{"compound": "LiRu7Rh4", "space_group": "P-6m2", "method": "DFT-r2SCAN", "formation energy [eV per atom]": 0.0}
{"compound": "RaSnSeS2", "space_group": "Pnma", "method": "HSE06+D3", "formation energy [eV per atom]": -1.3}
{"compound": "Nb4SeS3", "space_group": "P-6m2", "method": "DFT-PBEsol", "formation energy [eV per atom]": -1.0}
{"compound": "CsGaSCl2", "space_group": "Pnma", "method": "DFT-HSE06", "formation energy [eV per atom]": -1.5}
{"compound": "Sr2La", "space_group": "P4/nmm", "method": "DFT-r2SCAN", "formation energy [eV per atom]": 0.0}
{"compound": "KCoPt2O6", "space_group": "P-31m", "method": "r2SCAN+U", "formation energy [eV per atom]": -1.1}
{"compound": "hR24-WB3", "method": "DFT-r2SCAN", "formation energy [eV per atom]": -0.3}
{"compound": "HfTa7Ge8As7Se", "space_group": "Pm", "method": "DFT-r2SCAN", "formation energy [eV per atom]": -0.4}
{"compound": "YNb3S6", "space_group": "P6322", "method": "r2SCAN+rVV10", "formation energy [eV per atom]": -1.7}
{"compound": "Ga2SiO5", "space_group": "P-1", "method": "DFT-r2SCAN", "formation energy [eV per atom]": -2.4}
{"compound": "Sr8In3", "space_group": "P-1", "method": "DFT-r2SCAN", "formation energy [eV per atom]": -0.4}
{"compound": "CdGe4Te4Se", "space_group": "P3m1", "method": "r2SCANh", "formation energy [eV per atom]": -0.1}
{"compound": "Al7B18", "space_group": "R-3m", "method": "DFT-r2SCAN", "formation energy [eV per atom]": 0.0}
{"compound": "LiMgScWN4", "space_group": "Pc", "method": "DFT-r2SCAN", "formation energy [eV per atom]": -1.2}
{"compound": "MgW2O6", "space_group": "P21/c", "method": "DFT-PBEsol", "formation energy [eV per atom]": -2.3}
{"compound": "Y2ScCS2", "space_group": "P63/mmc", "method": "DFT-r2SCAN", "formation energy [eV per atom]": -1.7}
{"compound": "Ni6Be5Zn3", "space_group": "P4/mmm", "method": "DFT-r2SCAN", "formation energy [eV per atom]": -0.4}
{"compound": "Zr2RhPtCuSn2", "space_group": "R3m", "method": "r2SCAN+rVV10", "formation energy [eV per atom]": -0.8}
{"compound": "GaAlO2", "space_group": "R-3m", "method": "DFT-r2SCAN", "formation energy [eV per atom]": -2.4}
{"compound": "PbSe4", "space_group": "P21", "method": "r2SCAN+rVV10", "formation energy [eV per atom]": -0.2}
{"compound": "Mg5Cu12Al12", "space_group": "I-43m", "method": "DFT-r2SCAN", "formation energy [eV per atom]": -0.2}
{"compound": "Th3PaC4", "space_group": "I4/mmm", "method": "DFT-PBEsol", "formation energy [eV per atom]": -0.3}
{"compound": "chalcopyrite CuGaTe2", "method": "DFT-HSE06", "formation energy [eV per atom]": -0.4, "measured": "formation enthalpy = -168.2 kJ/mol"}
{"compound": "NiPtS2Br2", "space_group": "R-3m", "method": "r2SCAN+rVV10", "formation energy [eV per atom]": -0.6}